DFT results

| crystal | symmetry | method | compression modulus [GPa] | experiment |
|---|---|---|---|---|
| Ru3Os | P63/mmc | r²SCAN | 362 | - |
| CuGeAsTe | Pca21 | r²SCAN | 62 | - |
| B4 MgS | - | PBEsol | 58 | MgS (Fm-3m): bulk modulus 78.9 GPa |
| Zn5Te4S | I-4 | r2SCAN+rVV10 | 57 | - |
| B2 YIn | Pm-3m | r²SCAN | 61 | - |
| Ca3Cu2(AsO4)4 | P1 | r2SCAN+U | 39 | - |
| Sc2Pt4GaGe | P4/mmm | r²SCAN | 168 | - |
| In5S7 | C2/m | r²SCAN | 44 | - |